* monoclinic BiYS2Se in P2/m: HSE06+D3(BJ) (remark: doubtful) directional harmonic mean hole mass ⟨1/m_h*⟩⁻¹ 0.902 mₑ
* rhombohedral GeSiC2 in R3m, applied [1-100]–[0001] shear of +2.4%: r²SCAN strain-induced change in total energy 2.490 meV atom⁻¹, shear stress 2.850 GPa
* PbAs2Te4 in R-3m: r²SCAN (remark: doubtful: it includes the strain energy of another functional's geometry) formation energy per atom -0.10 eV atom⁻¹
* 211 MAX phase AlTa2C, biaxial ε_∥ = +2.4%, (10-10) plane: HSE06 lowest q = 0 optical phonon frequency ν_opt (minus sign if imaginary) 60.19 cm^-1
* TlInS in Cmcm, on the lattice of KInS: HISS DOS near E_F (about ±0.2 eV) 0.096 states/eV per atom
* Al4P3As in Amm2, -1.5% biaxial strain in the (010) plane: r²SCAN a-axis lattice constant 3.848 Å, cell parameter along the b axis 7.885 Å, c lattice constant 10.87 Å, D_calc 2.776 g/cm³, average nearest-neighbor distance 2.363 Å, minimum first-shell coordination distance d_min of Al 2.354 Å
* monoclinic Nb2Mg2O7 in C2/m: HSE06+BSE lowest direct exciton binding energy 1.148 eV, E_opt (first bright exciton) 3.961 eV, index of refraction at 589 nm (excitons included) 2.034
* tetragonal Pt4Ir in I4/m: HSEsol DOS near E_F (about ±0.4 eV) 0.987 states/eV per atom
* triclinic Ge2AsPSe2 in P-1: vdW-DF3-opt1 mixing enthalpy with respect to C2/m GeAsSe and C2/m GePSe 4.374 meV atom⁻¹
* tetragonal Ga4SiGeSe2 in I-4: PET-MAD-S 1.6+D3(BJ) (machine-learned potential) formation energy per atom -0.31 eV atom⁻¹
* tetragonal Ga3NSb2 in I-4m2, lattice parameters set to In3NSb2 values: HSE06 lowest q = 0 optical phonon frequency ν_opt (minus sign if imaginary) -201.2 cm^-1
* monoclinic Sc8Se7S5 in C2: rev-vdW-DF2 calculated band gap E_g 0.53 eV
* monoclinic In4BAsP2Sb2 in Cm: mBEEF (remark: doubtful: it includes the strain energy of another functional's geometry) mixing enthalpy with respect to Cm In4BAs3Sb2 and Cm In4BP3Sb2 -1.249 meV atom⁻¹
* Ga5P4Sb in I-4m2: PET-OMAD-S (machine-learned potential) atomic volume 21.6 Å3/atom
* tetragonal KCs3Te2 in P-4m2: r²SCAN formation energy per atom -1.22 eV atom⁻¹
* trigonal AlInBAs3 in P3m1: MS2 DOS near E_F (about ±0.2 eV) 0.037 states/eV per atom
* tetragonal ScMgSi2 in P4/mmm, lattice parameters set to MgScGe2 values: MACE-MPA-0 (machine-learned potential) lowest q = 0 optical phonon frequency ν_opt (minus sign if imaginary) 65.42 cm^-1
* chalcopyrite TlAgSe2 in I-42d: LDA Hill-averaged shear modulus G_H 13.70 GPa, isotropic Young's modulus in the Voigt–Reuss–Hill (VRH) scheme 37.94 GPa, stiffness matrix element C11 64.67 GPa, stiffness matrix element C12 50.37 GPa, stiffness matrix element C13 49.99 GPa, stiffness matrix element C33 65.53 GPa
* Pb2Sn3HgS6 in Cm: HSE06 atomic volume 26.1 Å3/atom
* monoclinic HgZn2SbI3 in Pm: PET-OMAD-S (machine-learned potential) formation energy per atom -0.39 eV atom⁻¹
* SnGe in P-6m2: HSE06 lowest q = 0 optical phonon frequency ν_opt (minus sign if imaginary) 38.19 cm^-1
* tetragonal TaBa2S2Se2 in I4/mmm: LDA atomic volume 25.7 Å3/atom
* ReMo3Se8 in P-6m2: LDA (remark: doubtful: it includes the strain energy of another functional's geometry) formation energy per atom -0.57 eV atom⁻¹
* hexagonal dihafnium sulfide (Hf2S) in P6_3/mmc: HSE06 atomic volume 19.4 Å3/atom